With r2SCAN, we obtain for anosovite-type tantalum(V) nitride a distance to the next valence band of 0.24 eV. Calculations on HgBeTe2 [Cm] with r²SCAN+rVV10 yield a distance to the next valence band of 0.24 eV.